First-principles data

theta-Al₂O₃, gallium-vacancy pair (Ga_{Al}–V_{O}), charge -1, spin 1/2, on the Al site with 4 O at a mean 1.77 Å and the O site with 3 Al at a mean 1.79 Å, about C1 symmetry, nucleus: O with 3 Al at 1.88 to 1.94 Å and 1 Ga at 1.99 Å, 4.54 Å from the atom with the most spin | HSE06 | l = 1 component of the spin population in the atom's PAW sphere: 0.030 electrons